{"compound": "Rh(111) (clean) vs. a-SiO2 (4.1 OH nm⁻²)", "system": "initial uptake of HfCl4 with no inhibitor, precursor at 10 Pa", "method": "transition-state theory on optB88-vdW//r2SCAN+rVV10 (no better than guessing on published processes)", "remark": "r2SCAN+rVV10 missed its lab check on sticking probabilities; first steps on ideal surfaces, not a film's selectivity; one patch of a glass that a learned potential made; the slab has a lower form; this approach missed its lab check on selectivity; uptake on Rh(111) may be too high", "log10 of the uptake rate on Rh(111) over that on SiO2 (150 °C)": 0.0, "log10 of the uptake rate on Rh(111) over that on SiO2 (250 °C)": 0.0}